O adsorbed on clean RuAl(110), coverage 12.0 nm⁻², 1.00 nm² surface cell / RPBE//r2SCAN+rVV10 (remark: a rebuilt layer, which a real surface needn't reach; r2SCAN+rVV10 missed its lab check on level shifts; r2SCAN+rVV10's magnetism here may be an artefact) / ΔΦ relative to the unmodified surface: 0.47 eV